- MgCd3In2Bi2 (Fmmm): HSE06 (remark: doubtful: the cell and its end members may not have kept one structure) ΔE_mix vs. P4/mmm Mg2InBi and P4/mmm Cd2InBi -12.02 meV atom⁻¹